{"formula": "Ti2TeSe6", "sg": "No. 12", "case": "ultrathin sheet, 3 layers thick", "xc": "HSE06+D3(BJ)", "EA [eV]": 4.98}
{"formula": "InCrS3", "sg": "No. 36", "case": "ultrathin sheet, 2 layers thick", "xc": "r2SCAN", "EA [eV]": 5.02}